Computed values

When Rb2UI2Cl4 in I4/mmm is calculated with r²SCAN+U, the ⟨V_Bader⟩(Rb) is 32.5 Å3, the ⟨V_Bader⟩(U) is 19.5 Å3, the ⟨V_Bader⟩(I) is 52.9 Å3 and the ⟨V_Bader⟩(Cl) is 37.0 Å3.
We ran DFT (r2SCAN) on La3Zn9Al2 in Immm and found that its ħω_p (intraband, unscreened) is 3.31 eV, its lowest bare plasma energy over all polarisations is 2.48 eV, its lowest bulk plasmon energy is 12.81 eV, its plasmonic quality factor −ε1/ε2 at 633 nm is 0.11, its solar energy absorption of an opaque layer is 36 % and its light transmittance τv of a 10 nm layer is 16 %.
We ran DFT (r2SCAN) on Pt2CoAl in I4/mmm and found that its shear elastic modulus is 96.4 GPa, its Young's modulus E is 252 GPa, its Poisson's coefficient ν is 0.31, its mass density is 14.3 g/cm^3, its incompressibility K is 216 GPa and its elastic anisotropy (universal index) is 0.42.
When Ag3CrCl2F6 in C2/m is calculated with r²SCAN+U, the ρλ along the worst axis is 175 ×10⁻¹⁶ Ω m² and the transport spin polarization Pt is 94 %.